First-principles data

At the DD-PBE0 on HSE06 geometries level, a Wᵢ center in alpha-gallium nitride (charge +1, spin 1/2, about Cs symmetry, nucleus: Ga with 4 N at 1.93 to 1.96 Å, 4.01 Å from the atom with the most spin, mean of 2 alike) (remark: the sign means little, as η is near 1) shows a quadrupole coupling eQVzz/h of ⁶⁹Ga of 9.24 MHz.